Relaxed structures from a DFT study of Nb on Al's site in GaAlSb2 (P-4m2)

They can include metastable forms and reference structures, such as a clean host or a free molecule. Learned potentials proposed many of the starting structures, and made any amorphous part.

A periodic cell (Al11Ga12NbSb24, charge +2), relaxed in r2SCAN+rVV10 with forces of up to 0.13 eV/Å left:
48
Lattice="-4.3383 -8.6766 -6.1288 4.3383 -8.6766 6.1288 -8.6766 4.3383 6.1288" pbc="T T T"
Al -6.551 -6.513 -3.031
Nb -2.185 -6.48 -3.013
Sb -2.181 -13.022 -1.525
Sb -6.522 -8.688 -1.532
Sb -2.173 -8.724 -1.498
Sb -6.514 -4.322 -1.536
Sb -2.158 -4.246 -1.475
Ga -4.404 -8.678 0.04
Ga -8.687 -4.406 -0.043
Ga -4.392 -4.343 0.034
Sb -0.026 -15.182 1.512
Sb -4.333 -10.855 1.519
Sb -0.009 -10.846 1.534
Sb -8.657 -6.527 1.515
Sb -4.323 -6.511 1.534
Sb -0.001 -6.501 1.537
Sb -8.701 -2.18 1.507
Sb -4.359 -2.162 1.518
Sb -0.018 -2.151 1.546
Al -10.83 -6.544 3.019
Al -6.507 -10.843 3.05
Al -2.177 -10.831 3.066
Al -6.499 -6.513 3.063
Al -2.167 -6.504 3.08
Al -6.503 -2.184 3.098
Al -2.194 -2.182 3.074
Sb -6.512 -13.012 4.58
Sb -6.506 -8.685 4.589
Sb -2.163 -8.681 4.607
Sb 2.153 -8.663 4.615
Sb -6.498 -4.359 4.604
Sb -2.165 -4.34 4.601
Sb -6.491 0.005 4.593
Ga -0.009 -8.675 6.138
Ga -8.672 -8.617 6.091
Ga -4.341 -8.617 6.093
Ga -4.325 -4.335 6.12
Ga -0.005 -4.33 6.124
Ga -4.338 -0.024 6.131
Ga -8.668 4.289 6.087
Ga -8.624 -4.334 6.161
Ga -8.606 0.01 6.165
Sb -4.31 -6.495 7.646
Sb 0.008 -6.501 7.63
Sb -4.336 -2.184 7.65
Al -6.488 -6.455 9.144
Al -2.146 -6.51 9.187
Al -6.495 -2.168 9.182

A periodic cell (Al11Ga12NbSb24, atomic moments summing to 1.4 μB), relaxed in r2SCAN+rVV10 with forces of up to 0.12 eV/Å left:
48
Lattice="-4.3383 -8.6766 -6.1288 4.3383 -8.6766 6.1288 -8.6766 4.3383 6.1288" pbc="T T T"
Al -6.527 -6.51 -3.07
Nb -2.172 -6.497 -3.029
Sb -2.176 -13.021 -1.537
Sb -2.176 -8.751 -1.461
Sb -6.507 -8.669 -1.524
Sb -6.501 -4.339 -1.537
Sb -2.16 -4.253 -1.455
Ga -4.363 -8.693 0.042
Ga 0.016 -8.694 0.025
Ga -8.666 -4.357 -0.021
Ga -4.356 -4.314 0.028
Sb -0.05 -15.189 1.48
Sb -4.353 -10.866 1.541
Sb 0 -10.864 1.532
Sb -8.67 -6.512 1.513
Sb -4.338 -6.5 1.526
Sb 0.003 -6.502 1.518
Sb -8.635 -2.17 1.478
Sb -4.339 -2.152 1.543
Sb 0.004 -2.145 1.54
Al -6.524 -10.853 3.072
Al -2.172 -10.845 3.065
Al -10.835 -6.519 3.054
Al -6.508 -6.504 3.063
Al -2.163 -6.494 3.057
Al -6.504 -2.168 3.078
Al -2.165 -2.161 3.077
Sb -6.512 -13.024 4.598
Sb -6.509 -8.675 4.591
Sb -2.157 -8.667 4.582
Sb 2.158 -8.671 4.592
Sb -6.508 -4.342 4.605
Sb -2.166 -4.334 4.599
Sb -6.507 0.007 4.6
Ga -8.682 -8.662 6.104
Ga -4.325 -8.663 6.1
Ga -0.003 -8.682 6.128
Ga -4.335 -4.34 6.125
Ga 0 -4.339 6.127
Ga -4.339 -0.002 6.123
Ga -8.646 0.029 6.159
Sb -4.335 -6.509 7.639
Sb -0.01 -6.513 7.639
Sb -4.343 -2.172 7.643
Al -6.501 -6.493 9.178
Al -2.172 -6.509 9.187
Al -6.511 -2.169 9.185
Ga -4.35 -4.358 12.23

A periodic cell (Al11Ga12NbSb24, charge -2), relaxed in r2SCAN+rVV10 with forces of up to 0.18 eV/Å left:
48
Lattice="-4.3383 -8.6766 -6.1288 4.3383 -8.6766 6.1288 -8.6766 4.3383 6.1288" pbc="T T T"
Nb -2.782 -6.503 -3.657
Al -6.666 -6.541 -3.027
Al -2.265 -10.98 -2.932
Sb -2.279 -8.58 -1.688
Sb -2.225 -4.432 -1.703
Sb -6.422 -4.339 -1.592
Sb -6.569 -8.693 -1.492
Sb -1.944 -13.058 -1.307
Ga -8.626 -4.328 -0.171
Ga -0.114 -8.608 -0.1
Ga -0.081 -4.385 -0.097
Ga -4.333 -8.689 0.002
Ga -4.271 -4.351 -0.021
Sb -0.673 -15.236 1.006
Ga -11.788 -4.346 1.011
Sb -8.886 -2.159 1.349
Sb -4.387 -10.871 1.51
Sb -0.004 -10.751 1.478
Sb -8.814 -6.463 1.485
Sb -4.404 -6.506 1.519
Sb -0.001 -6.487 1.511
Sb -0.048 -2.275 1.542
Sb -4.414 -2.148 1.461
Al -6.668 -2.168 2.93
Al -2.168 -10.845 2.999
Al -6.616 -6.478 3.016
Al -2.195 -6.473 3.017
Al -6.562 -10.842 3.067
Al -2.248 -2.165 3.057
Al 2.076 -10.71 3.17
Al 2.115 -6.496 3.194
Sb -2.063 -8.657 4.514
Sb -6.526 -8.635 4.548
Sb -6.58 -4.299 4.534
Sb -6.574 -0.024 4.525
Sb -6.559 -13.037 4.571
Sb -2.202 -4.335 4.606
Sb 2.417 -8.627 4.796
Ga -4.255 -8.677 5.964
Ga 0.102 -8.643 6.061
Ga 0.054 -4.359 6.076
Ga -4.406 -4.338 6.115
Ga -4.434 -0.003 6.134
Ga -7.479 -8.71 7.085
Sb -4.48 -6.54 7.609
Sb -0.143 -6.511 7.651
Sb -4.428 -2.173 7.668
Al -2.316 -6.51 9.157

A periodic cell (Al11Ga12NbSb24, charge -2, atomic moments summing to 1.4 μB), relaxed in r2SCAN+rVV10:
48
Lattice="-4.3383 -8.6766 -6.1288 4.3383 -8.6766 6.1288 -8.6766 4.3383 6.1288" pbc="T T T"
Nb -2.373 -6.489 -3.164
Al -6.583 -6.513 -3.051
Sb -2.193 -12.985 -1.567
Sb -6.472 -8.662 -1.496
Sb -2.105 -8.628 -1.53
Sb -2.103 -4.357 -1.521
Sb -6.478 -4.35 -1.523
Ga -4.325 -13.014 0.019
Ga -8.661 -8.662 0.006
Ga -4.255 -8.686 0.028
Ga -0.001 -8.713 0.039
Ga -8.629 -4.295 0.031
Ga -4.271 -4.326 0.006
Ga 0.01 -4.28 0.045
Sb -0.246 -15.19 1.376
Sb -0.004 -10.895 1.539
Sb -8.668 -6.501 1.533
Sb -4.336 -6.495 1.547
Sb 0.025 -6.495 1.506
Sb -4.316 -2.157 1.546
Sb -4.35 -10.859 1.558
Sb -8.688 -2.181 1.628
Sb 0.027 -2.11 1.554
Al -2.137 -6.496 3.047
Al -6.521 -10.857 3.077
Al -2.163 -10.872 3.072
Al 2.157 -10.894 3.061
Al -10.827 -6.451 3.082
Al -6.499 -6.502 3.079
Al 2.164 -6.502 3.062
Al -6.481 -2.16 3.078
Al -2.144 -2.134 3.08
Sb -6.489 -13.022 4.606
Sb -6.495 -8.679 4.594
Sb -2.148 -8.674 4.563
Sb 2.152 -8.703 4.551
Sb -6.505 -4.333 4.618
Sb -2.147 -4.328 4.592
Sb -6.505 0.006 4.615
Ga -4.298 -8.754 6.138
Ga -8.694 -8.657 6.079
Ga 0.009 -8.687 6.123
Ga -4.325 -4.357 6.126
Sb -4.368 -6.535 7.632
Sb -4.338 -2.175 7.643
Sb -0.065 -6.521 7.656
Al -2.223 -6.508 9.2
Ga -4.355 -4.362 12.204

A periodic cell (Al11Ga12NbSb24, charge -4), relaxed in r2SCAN+rVV10 with forces of up to 0.14 eV/Å left:
48
Lattice="-4.3383 -8.6766 -6.1288 4.3383 -8.6766 6.1288 -8.6766 4.3383 6.1288" pbc="T T T"
Nb -3.083 -6.511 -3.715
Al -2.334 -10.971 -3.012
Al -5.376 -6.524 -2.394
Sb -2.379 -8.585 -1.78
Sb -2.34 -4.431 -1.805
Sb -6.465 -4.292 -1.466
Sb -2.034 -13.057 -1.42
Sb -6.555 -8.713 -1.411
Ga -0.2 -8.635 -0.187
Ga -0.202 -4.38 -0.176
Ga -4.312 -8.804 0.043
Ga -8.678 -4.276 -0.05
Ga -4.258 -4.207 0.005
Ga -12.009 -4.232 0.802
Sb -0.948 -15.188 0.914
Sb -0.038 -10.79 1.388
Sb -4.382 -6.489 1.447
Sb -0.063 -6.507 1.436
Sb -0.096 -2.241 1.44
Sb -8.815 -6.464 1.516
Sb -8.96 -2.148 1.519
Sb -4.351 -10.952 1.562
Sb -4.395 -2.077 1.555
Al -2.125 -10.877 3.039
Al -6.566 -6.471 2.978
Al -2.219 -6.492 3.016
Al -6.674 -2.134 2.958
Al -6.549 -10.851 3.062
Al 2.054 -10.725 3.08
Al 2.057 -6.522 3.13
Al -2.203 -2.133 3.086
Sb -6.517 -13.058 4.533
Sb -2.066 -8.672 4.546
Sb -6.458 -8.628 4.514
Sb -6.591 -4.301 4.522
Sb -6.608 0.009 4.549
Sb -2.177 -4.337 4.604
Sb 2.332 -8.661 4.705
Ga -4.255 -8.727 6.032
Ga 0.093 -8.575 6.124
Ga 0.049 -4.471 6.145
Ga -4.402 -4.334 6.086
Ga -4.454 0.016 6.15
Ga -7.634 -8.804 6.921
Sb -4.434 -6.527 7.598
Sb -4.433 -2.175 7.66
Sb 0.123 -6.536 7.823
Al -2.207 -6.524 9.078

A periodic cell (Al11Ga12NbSb24, charge -3, atomic moments summing to 0.7 μB), relaxed in r2SCAN+rVV10 with forces of up to 0.15 eV/Å left:
48
Lattice="-4.3383 -8.6766 -6.1288 4.3383 -8.6766 6.1288 -8.6766 4.3383 6.1288" pbc="T T T"
Nb -3.041 -6.502 -3.695
Al -2.326 -10.953 -3.02
Al -6.345 -6.535 -2.926
Sb -2.343 -8.575 -1.764
Sb -2.295 -4.44 -1.764
Sb -6.427 -4.307 -1.492
Sb -1.993 -13.037 -1.429
Sb -6.544 -8.714 -1.421
Ga -0.169 -8.617 -0.168
Ga -0.154 -4.38 -0.15
Ga -8.627 -4.262 -0.055
Ga -4.237 -13.067 -0.003
Ga -4.294 -8.72 0.034
Ga -4.241 -4.304 0.012
Sb -0.844 -15.201 0.789
Ga -11.942 -4.266 0.873
Sb -0.033 -10.788 1.384
Sb -8.8 -6.456 1.51
Sb -4.379 -6.498 1.522
Sb -0.052 -6.499 1.461
Sb -0.105 -2.239 1.453
Sb -8.96 -2.136 1.512
Sb -4.401 -2.14 1.538
Sb -4.339 -10.891 1.552
Al -2.115 -10.857 3.041
Al -6.586 -6.463 3.02
Al -6.676 -2.151 2.969
Al -6.535 -10.841 3.069
Al 2.048 -10.745 3.079
Al -2.192 -6.496 3.054
Al 2.059 -6.524 3.149
Al -2.216 -2.163 3.096
Sb -6.439 -8.63 4.535
Sb -6.487 -13.03 4.571
Sb -2.03 -8.673 4.579
Sb -6.561 -4.295 4.555
Sb -2.154 -4.348 4.638
Sb -6.572 -0.012 4.566
Sb 2.365 -8.684 4.698
Ga -4.229 -8.716 6.042
Ga 0.148 -8.645 6.123
Ga -4.372 -4.334 6.129
Ga -4.428 0 6.169
Ga -7.581 -8.781 6.947
Sb -4.416 -6.537 7.621
Sb -4.423 -2.175 7.691
Sb 0.037 -6.522 7.762
Al -2.227 -6.513 9.164

A periodic cell (Al11Ga12NbSb24, charge -1, atomic moments summing to 0.8 μB), relaxed in r2SCAN+rVV10 with forces of up to 0.11 eV/Å left:
48
Lattice="-4.3383 -8.6766 -6.1288 4.3383 -8.6766 6.1288 -8.6766 4.3383 6.1288" pbc="T T T"
Al -6.532 -6.511 -3.064
Nb -2.199 -6.484 -3.032
Sb -2.17 -13.007 -1.537
Sb -6.493 -8.665 -1.512
Sb -2.166 -8.72 -1.506
Sb -6.49 -4.341 -1.54
Sb -2.147 -4.261 -1.486
Ga -4.329 -13.01 0.005
Ga -8.674 -8.67 -0.005
Ga -4.32 -8.698 0.042
Ga -0.012 -8.712 0.024
Ga -8.656 -4.327 -0.02
Ga -4.327 -4.318 0.025
Ga 0.014 -4.301 0.031
Sb -0.058 -15.201 1.504
Sb 0.004 -10.879 1.533
Sb -8.679 -6.502 1.51
Sb -4.346 -6.499 1.538
Sb 0.007 -6.503 1.513
Sb -8.67 -2.176 1.527
Sb -0.002 -2.142 1.545
Sb -4.355 -10.866 1.557
Sb -4.354 -2.154 1.552
Al -2.157 -6.488 3.05
Al -6.53 -10.855 3.072
Al -2.162 -10.854 3.065
Al -10.839 -6.51 3.056
Al -6.517 -6.497 3.063
Al 2.163 -6.502 3.061
Al -6.519 -2.165 3.084
Al -2.17 -2.149 3.078
Sb -6.51 -13.028 4.587
Sb -6.507 -8.67 4.578
Sb -2.151 -8.664 4.564
Sb 2.165 -8.677 4.588
Sb -6.516 -4.339 4.614
Sb -2.159 -4.328 4.598
Sb -6.512 0.01 4.604
Ga -8.67 -8.689 6.11
Ga -4.315 -8.707 6.098
Ga 0.001 -8.687 6.124
Ga -4.335 -4.348 6.124
Sb -4.342 -6.526 7.625
Sb -0.016 -6.517 7.641
Sb -4.346 -2.173 7.639
Al -6.498 -6.494 9.175
Al -2.184 -6.511 9.182
Ga -4.342 -4.348 12.233

A periodic cell (Al11Ga12NbSb24, charge -1, atomic moments summing to 1.8 μB), relaxed in r2SCAN+rVV10 with forces of up to 0.12 eV/Å left:
48
Lattice="-4.3383 -8.6766 -6.1288 4.3383 -8.6766 6.1288 -8.6766 4.3383 6.1288" pbc="T T T"
Al -6.594 -6.513 -3.062
Sb -2.189 -13 -1.55
Sb -6.498 -8.668 -1.513
Sb -2.132 -8.654 -1.497
Sb -2.149 -4.356 -1.501
Sb -6.495 -4.349 -1.529
Ga -0.03 -12.999 -0.021
Ga -8.675 -8.674 0.002
Ga -4.312 -8.685 0.01
Ga 0.005 -8.705 0.034
Ga -8.65 -4.341 0.001
Ga -4.315 -4.31 0.009
Ga -0.004 -4.298 0.029
Sb -0.187 -15.182 1.452
Sb -4.357 -10.857 1.537
Sb -0.007 -10.879 1.544
Sb -8.66 -6.51 1.528
Sb -4.334 -6.498 1.519
Sb 0.019 -6.499 1.51
Sb -8.546 -2.175 1.517
Sb -4.286 -2.148 1.546
Sb 0.041 -2.13 1.543
Nb -10.898 -2.166 2.939
Al -2.151 -6.494 3.045
Al -6.52 -10.855 3.08
Al -2.182 -10.86 3.07
Al 2.152 -10.882 3.08
Al -10.819 -6.468 3.085
Al -6.492 -6.507 3.074
Al 2.161 -6.505 3.066
Al -6.437 -2.16 3.087
Al -2.126 -2.149 3.077
Sb -6.512 -13.021 4.618
Sb -6.509 -8.68 4.61
Sb -2.155 -8.666 4.573
Sb 2.152 -8.688 4.579
Sb -6.508 -4.339 4.612
Sb -2.165 -4.332 4.597
Sb -6.516 0.006 4.617
Ga -4.311 -8.693 6.117
Ga -0.001 -8.68 6.131
Ga 4.31 -8.686 6.109
Ga -4.337 -4.348 6.13
Ga -0.005 -4.34 6.134
Sb -4.368 -6.521 7.643
Sb -0.07 -6.512 7.649
Sb -4.343 -2.174 7.651
Al -2.218 -6.509 9.204

A periodic cell (Al11Ga12NbSb24, charge +1, atomic moments summing to 0.7 μB), relaxed in r2SCAN+rVV10 with forces of up to 0.10 eV/Å left:
48
Lattice="-4.3383 -8.6766 -6.1288 4.3383 -8.6766 6.1288 -8.6766 4.3383 6.1288" pbc="T T T"
Al -6.51 -6.513 -3.055
Nb -2.152 -6.493 -3.017
Sb -2.168 -13.01 -1.537
Sb -6.51 -8.679 -1.533
Sb -2.168 -8.733 -1.459
Sb -6.505 -4.334 -1.547
Sb -2.168 -4.256 -1.453
Ga -4.33 -13.005 -0.007
Ga -4.383 -8.682 0.039
Ga -8.678 -4.392 -0.047
Ga -4.381 -4.324 0.029
Sb -8.673 -2.181 1.449
Sb -0.001 -15.174 1.481
Sb -4.339 -10.857 1.53
Sb 0.008 -10.848 1.532
Sb -8.662 -6.524 1.504
Sb -4.329 -6.5 1.528
Sb 0.013 -6.495 1.523
Sb -4.365 -2.154 1.531
Sb -0.015 -2.146 1.551
Al -10.828 -6.518 3.03
Al -6.511 -10.85 3.06
Al -2.167 -10.838 3.06
Al -6.503 -6.506 3.055
Al -2.156 -6.497 3.059
Al -6.524 -2.174 3.087
Al -2.192 -2.174 3.077
Sb -6.515 -13.026 4.581
Sb -6.502 -8.675 4.582
Sb -2.151 -8.671 4.582
Sb 2.162 -8.671 4.6
Sb -6.498 -4.351 4.6
Sb -2.157 -4.34 4.598
Sb -6.504 0.008 4.594
Ga -0.002 -8.679 6.126
Ga -8.668 -8.63 6.093
Ga -4.324 -8.638 6.084
Ga -4.324 -4.34 6.117
Ga -4.339 -0.017 6.118
Ga -8.632 -4.34 6.158
Ga -8.629 0.03 6.162
Sb -4.312 -6.505 7.636
Sb 0.024 -6.506 7.628
Sb -4.333 -2.18 7.64
Al -6.482 -6.483 9.157
Al -2.144 -6.513 9.175
Al -6.493 -2.165 9.181
Ga -4.337 -4.372 12.225

A periodic cell (Al11Ga12NbSb24, charge -2, atomic moments summing to 1.2 μB), relaxed in r2SCAN+rVV10 with forces of up to 0.17 eV/Å left:
48
Lattice="-4.3383 -8.6766 -6.1288 4.3383 -8.6766 6.1288 -8.6766 4.3383 6.1288" pbc="T T T"
Nb -3.078 -6.506 -3.761
Al -2.278 -10.909 -3.034
Al -6.307 -6.521 -2.921
Sb -2.336 -8.538 -1.768
Sb -2.307 -4.475 -1.769
Sb -6.435 -4.296 -1.474
Sb -2.006 -13.007 -1.431
Sb -6.527 -8.713 -1.435
Ga -0.157 -8.606 -0.177
Ga -0.16 -4.42 -0.16
Ga -4.245 -13.052 0.018
Ga -4.294 -8.718 0.023
Ga -8.646 -4.298 -0.049
Ga -4.244 -4.303 0.016
Sb -0.918 -15.152 0.71
Ga -12.171 -4.295 0.731
Sb -0.004 -10.715 1.458
Sb -8.764 -6.482 1.5
Sb -4.349 -6.505 1.518
Sb -0.027 -6.516 1.481
Sb -0.096 -2.301 1.477
Sb -8.964 -2.162 1.526
Sb -4.402 -2.148 1.548
Sb -4.325 -10.869 1.566
Al -6.557 -6.475 3.016
Al -6.677 -2.166 2.985
Al -6.537 -10.837 3.076
Al -2.115 -10.84 3.072
Al 2.133 -10.775 3.101
Al -2.175 -6.5 3.063
Al 2.098 -6.514 3.147
Al -2.22 -2.168 3.103
Sb -6.484 -13.041 4.567
Sb -2.041 -8.665 4.608
Sb -6.442 -8.63 4.554
Sb -6.548 -4.311 4.558
Sb -2.143 -4.349 4.639
Sb -6.571 -0.024 4.573
Sb 2.372 -8.677 4.738
Ga -4.246 -8.725 6.056
Ga -4.359 -4.336 6.118
Ga -4.411 -0.011 6.147
Ga 0.134 -8.641 6.161
Ga -7.703 -8.721 6.91
Sb -4.38 -6.535 7.61
Sb -4.401 -2.179 7.679
Sb 0.057 -6.509 7.779
Al -2.215 -6.528 9.171

A periodic cell (Al11Ga12NbSb24, charge -3, atomic moments summing to 0.7 μB), relaxed in r2SCAN+rVV10 with forces of up to 0.17 eV/Å left:
48
Lattice="-4.3383 -8.6766 -6.1288 4.3383 -8.6766 6.1288 -8.6766 4.3383 6.1288" pbc="T T T"
Nb -3.091 -6.499 -3.717
Al -2.339 -10.942 -3.034
Al -6.221 -6.538 -2.903
Sb -2.363 -8.566 -1.775
Sb -2.322 -4.444 -1.783
Sb -6.42 -4.306 -1.476
Sb -2.006 -13.029 -1.445
Sb -6.54 -8.715 -1.407
Ga -0.181 -8.609 -0.185
Ga -0.178 -4.391 -0.168
Ga -8.632 -4.267 -0.056
Ga -4.231 -13.076 0.018
Ga -4.293 -8.726 0.046
Ga -4.239 -4.302 0.028
Sb -0.867 -15.185 0.737
Ga -11.971 -4.269 0.855
Sb -0.034 -10.766 1.385
Sb -0.12 -2.246 1.439
Sb -8.807 -6.456 1.508
Sb -4.379 -6.501 1.533
Sb -0.061 -6.501 1.454
Sb -8.966 -2.151 1.522
Sb -4.325 -10.892 1.568
Sb -4.394 -2.137 1.551
Al -6.592 -6.468 3.02
Al -6.677 -2.153 2.972
Al -2.102 -10.856 3.06
Al -6.533 -10.841 3.072
Al 2.062 -10.747 3.068
Al -2.191 -6.498 3.064
Al 2.055 -6.519 3.133
Al -2.211 -2.162 3.111
Sb -6.441 -8.629 4.541
Sb -6.487 -13.035 4.567
Sb -2.025 -8.671 4.595
Sb -2.147 -4.351 4.649
Sb -6.565 -4.299 4.553
Sb -6.583 -0.012 4.566
Sb 2.362 -8.679 4.684
Ga -4.233 -8.728 6.048
Ga 0.157 -8.642 6.135
Ga -4.375 -4.337 6.127
Ga -4.436 0.003 6.164
Ga -7.607 -8.762 6.946
Sb -4.396 -6.54 7.619
Sb -4.42 -2.174 7.685
Sb 0.094 -6.53 7.79
Al -2.199 -6.517 9.159

A periodic cell (Al23Ga24NbSb48, charge -1, atomic moments summing to 1.9 μB), relaxed in r2SCAN+rVV10:
96
Lattice="8.6766 0 -12.2576 4.3383 13.0149 -6.1288 8.6766 4.3383 12.2576" pbc="T T T"
Al 10.855 10.848 -15.317
Sb 10.848 8.682 -13.771
Sb 15.177 12.938 -13.763
Sb 10.846 13.022 -13.777
Ga 8.677 8.673 -12.255
Ga 13.023 8.669 -12.258
Ga 13.009 13.009 -12.246
Sb 8.655 2.164 -10.76
Sb 8.675 6.509 -10.731
Sb 13.015 6.511 -10.729
Sb 13.016 10.837 -10.732
Sb 8.678 10.852 -10.732
Sb 17.351 15.18 -10.741
Al 6.511 6.509 -9.186
Al 10.846 6.54 -9.203
Al 6.512 10.849 -9.188
Al 15.187 10.849 -9.195
Al 10.853 10.858 -9.208
Nb 10.859 2.194 -9.146
Sb 6.502 4.337 -7.652
Sb 10.852 8.703 -7.664
Sb 15.188 8.684 -7.653
Sb 10.872 13.024 -7.677
Sb 15.198 13.022 -7.65
Sb 10.845 4.437 -7.596
Sb 6.512 8.683 -7.642
Sb 6.509 13.018 -7.646
Ga 8.704 13.012 -6.158
Ga 4.34 0.001 -6.128
Ga 4.338 4.335 -6.128
Ga 8.659 4.347 -6.111
Ga 13.03 4.349 -6.11
Ga 4.342 8.676 -6.122
Ga 8.692 8.683 -6.134
Ga 13.015 8.68 -6.139
Ga 13.025 13.019 -6.142
Ga 17.365 13.014 -6.13
Sb 4.338 2.175 -4.598
Sb 8.685 2.175 -4.603
Sb 4.34 6.509 -4.6
Sb 8.675 6.524 -4.601
Sb 13.023 6.53 -4.594
Sb 4.339 10.855 -4.605
Sb 8.684 10.857 -4.609
Sb 13.011 10.858 -4.614
Sb 17.353 10.855 -4.597
Sb 13.033 15.191 -4.608
Sb 17.36 15.188 -4.599
Al 2.173 2.17 -3.056
Al 6.516 2.173 -3.078
Al 10.853 2.17 -3.066
Al 2.172 6.511 -3.061
Al 6.512 6.503 -3.069
Al 10.847 6.509 -3.067
Al 15.184 6.514 -3.062
Al 6.511 10.813 -3.078
Al 10.847 10.853 -3.067
Al 15.175 10.856 -3.076
Al 10.865 15.185 -3.069
Al 15.194 15.19 -3.061
Sb 2.169 4.349 -1.522
Sb 6.518 4.34 -1.537
Sb 10.839 4.343 -1.522
Sb 15.16 4.333 -1.544
Sb 6.507 8.659 -1.525
Sb 10.837 8.684 -1.525
Sb 15.163 8.694 -1.53
Sb 10.852 13.024 -1.522
Sb 15.185 13.021 -1.522
Ga 4.352 4.347 -0.015
Ga 8.674 4.344 0
Ga 13.008 4.334 -0.005
Ga 17.33 4.328 -0.029
Ga 8.671 8.677 0
Ga 13.003 8.681 0.002
Ga 17.335 8.682 -0.02
Ga 8.681 13.003 -0.005
Ga 13.017 13.015 0
Sb 4.373 2.166 1.491
Sb 8.67 6.518 1.533
Sb 12.996 6.512 1.522
Sb 8.688 10.848 1.536
Sb 13.019 10.856 1.534
Sb 13.015 15.184 1.535
Al 6.502 6.507 3.068
Al 10.835 6.505 3.068
Al 15.17 6.505 3.055
Al 10.853 10.84 3.075
Al 10.834 15.173 3.05
Sb 6.509 4.34 4.609
Sb 10.841 4.344 4.617
Sb 10.839 8.674 4.616
Sb 10.855 13.018 4.608
Ga 8.673 4.333 6.137
Ga 8.672 8.676 6.138
Sb 8.679 6.511 7.664

A periodic cell (Al23Ga24NbSb48, charge +2), relaxed in r2SCAN+rVV10:
96
Lattice="8.6766 0 -12.2576 4.3383 13.0149 -6.1288 8.6766 4.3383 12.2576" pbc="T T T"
Sb 10.846 8.677 -13.788
Sb 10.822 13.006 -13.782
Sb 15.177 12.993 -13.732
Ga 13.01 8.684 -12.274
Ga 12.937 13.013 -12.211
Sb 8.663 2.172 -10.769
Sb 8.667 6.526 -10.734
Sb 13.03 6.524 -10.732
Sb 8.676 10.844 -10.737
Sb 13.02 10.831 -10.723
Sb 17.355 15.192 -10.712
Nb 10.846 2.163 -9.188
Al 10.847 6.54 -9.226
Al 10.835 10.838 -9.197
Al 15.187 10.853 -9.182
Al 15.186 15.186 -9.173
Sb 6.49 4.348 -7.659
Sb 6.506 8.677 -7.653
Sb 15.191 8.681 -7.653
Sb 6.505 13.014 -7.679
Sb 10.863 13.014 -7.654
Sb 10.845 4.355 -7.62
Sb 10.853 8.673 -7.641
Sb 15.187 13.017 -7.646
Ga 8.672 12.94 -6.177
Ga 8.606 4.332 -6.089
Ga 13.084 4.343 -6.091
Ga 8.672 8.665 -6.141
Ga 13.03 8.683 -6.134
Ga 13.024 13.01 -6.121
Ga 17.354 13.014 -6.125
Sb 4.333 2.171 -4.615
Sb 8.676 2.169 -4.582
Sb 4.339 6.507 -4.611
Sb 8.684 6.513 -4.599
Sb 13.004 6.523 -4.604
Sb 4.323 10.829 -4.602
Sb 8.689 10.824 -4.601
Sb 13.02 10.842 -4.605
Sb 17.35 10.846 -4.611
Sb 13.007 15.184 -4.612
Sb 17.338 15.177 -4.603
Al 6.487 2.171 -3.065
Al 6.498 6.513 -3.07
Al 10.846 6.502 -3.051
Al 15.19 6.506 -3.075
Al 6.505 10.821 -3.094
Al 10.859 10.836 -3.063
Al 15.19 10.853 -3.066
Al 19.519 10.859 -3.08
Al 15.174 15.186 -3.057
Al 19.504 15.18 -3.067
Al 10.87 15.184 -3.035
Sb 2.165 4.343 -1.546
Sb 6.522 4.34 -1.525
Sb 10.845 4.339 -1.513
Sb 15.167 4.347 -1.526
Sb 6.517 8.681 -1.517
Sb 10.852 8.674 -1.523
Sb 15.165 8.672 -1.532
Sb 10.861 13.005 -1.526
Sb 15.184 13.016 -1.525
Ga 8.681 4.344 0.012
Ga 13.01 4.329 0.013
Ga 4.332 4.404 -0.045
Ga 8.69 8.673 -0.003
Ga 13.013 8.681 0.008
Ga 17.348 8.742 -0.045
Ga 8.744 13.021 0.044
Ga 13.028 13.014 0.007
Ga 17.356 13.027 -0.015
Sb 4.353 2.165 1.478
Sb 8.689 6.513 1.524
Sb 13.018 6.507 1.514
Sb 8.671 10.834 1.526
Sb 13.011 10.849 1.523
Sb 13.013 15.182 1.52
Al 6.525 6.522 3.062
Al 10.854 6.514 3.069
Al 15.155 6.506 3.091
Al 10.848 10.855 3.065
Al 15.175 10.856 3.062
Al 10.863 15.181 3.074
Al 15.182 15.17 3.053
Sb 10.838 4.343 4.601
Sb 6.525 4.352 4.597
Sb 10.841 8.683 4.598
Sb 10.841 13.016 4.61
Ga 8.687 4.336 6.137
Ga 12.992 4.337 6.134
Ga 8.681 8.68 6.127
Ga 12.999 8.678 6.128
Ga 13.014 13.005 6.119
Ga 13.015 17.287 6.086
Sb 8.674 6.509 7.643
Al 10.842 6.511 9.175
